{"formula": "BaMgZnS3", "sg": "Cmcm, orthorhombic", "xc": "r2SCAN shifted to the HSE06 gap", "refractive index n_a at 589 nm": 2.34, "n (E ∥ b, λ = 589 nm)": 2.33, "index of refraction for c-polarized light (589 nm)": 2.33}
{"formula": "Fe2CrSe4", "sg": "Cm", "xc": "r2SCAN shifted to the HSE06 gap", "refractive index at 589 nm for light polarized at 50° to a": 3.75, "n (E ∥ b, λ = 589 nm)": 3.67, "principal refractive index at 589 nm (axis inclined 20° to c)": 3.90}
{"formula": "Ba3La2(CO3)5F2", "sg": "C2/m, monoclinic", "xc": "r2SCAN shifted to the HSE06 gap", "principal refractive index at 589 nm (axis inclined 12° to c)": 1.61, "n (E ∥ b, λ = 589 nm)": 1.75, "refractive index at 589 nm for light polarized at 17° to a": 1.75}
{"formula": "NaAgV2O4F4", "sg": "P2/c, monoclinic", "xc": "r2SCAN shifted to the HSE06 gap", "refractive index at 589 nm for light polarized at 36° to a": 2.13, "n (E ∥ b, λ = 589 nm)": 2.24, "principal refractive index at 589 nm (axis inclined 38° to c)": 2.39}
{"formula": "NaPb2NpBr8", "sg": "P2/m, monoclinic", "xc": "r2SCAN+rVV10 shifted to the HSE06 gap", "principal refractive index at 589 nm (axis inclined 15° to c)": 1.99, "n (E ∥ b, λ = 589 nm)": 2.01, "refractive index at 589 nm for light polarized at 15° to a": 2.02}
{"formula": "Rb4CuHg3F12", "sg": "I4/mmm, tetragonal", "xc": "r2SCAN shifted to the HSE06 gap", "refractive index at 589 nm (E ⊥ c)": 1.63, "index of refraction for c-polarized light (589 nm)": 1.67}
{"formula": "Tl2TaSCl5", "sg": "I4mm", "xc": "r2SCAN+rVV10 shifted to the HSE06 gap", "refractive index at 589 nm (E ⊥ c)": 2.24, "index of refraction for c-polarized light (589 nm)": 2.38}
{"formula": "RbInThBr6", "sg": "P-31c", "xc": "r2SCAN+rVV10 shifted to the HSE06 gap", "refractive index at 589 nm (E ⊥ c)": 1.89, "index of refraction for c-polarized light (589 nm)": 1.81}
{"formula": "Rb2Tl2PtO6", "sg": "C2/m, monoclinic", "xc": "r2SCAN shifted to the HSE06 gap", "n(589 nm, E ⊥ ab)": 2.04, "n (E ∥ b, λ = 589 nm)": 2.47, "refractive index n_a at 589 nm": 2.49}
{"formula": "CsBiSnCl6", "sg": "P312, trigonal", "xc": "r2SCAN shifted to the HSE06 gap + SOC", "refractive index at 589 nm (E ⊥ c)": 1.97, "index of refraction for c-polarized light (589 nm)": 1.95}
{"formula": "Cu2InGaS4", "sg": "I-42m, tetragonal", "xc": "r2SCAN shifted to the HSE06 gap", "refractive index at 589 nm (E ⊥ c)": 2.74, "index of refraction for c-polarized light (589 nm)": 2.90}
{"formula": "Ti2Pd2InBi", "sg": "I-42d, tetragonal", "xc": "r2SCAN shifted to the HSE06 gap + SOC", "refractive index at 589 nm (E ⊥ c)": 4.22, "index of refraction for c-polarized light (589 nm)": 4.09}
{"formula": "FeVSbO6", "sg": "P42nm, tetragonal", "xc": "r2SCAN+U shifted to the HSE06 gap", "refractive index at 589 nm (E ⊥ c)": 2.33, "index of refraction for c-polarized light (589 nm)": 2.43}
{"formula": "KPmIn2I6", "sg": "R3, rhombohedral", "xc": "r2SCAN+rVV10 shifted to the HSE06 gap", "refractive index at 589 nm (E ⊥ c)": 2.31, "index of refraction for c-polarized light (589 nm)": 2.22}
{"formula": "Rb2CrSe2", "sg": "Ibam, orthorhombic", "xc": "r2SCAN+rVV10 shifted to the HSE06 gap", "refractive index n_a at 589 nm": 2.10, "n (E ∥ b, λ = 589 nm)": 2.30, "index of refraction for c-polarized light (589 nm)": 2.29}
{"formula": "Hf2Pd2GaSb", "sg": "I-42d, tetragonal", "xc": "r2SCAN shifted to the HSE06 gap", "refractive index at 589 nm (E ⊥ c)": 4.74, "index of refraction for c-polarized light (589 nm)": 4.99}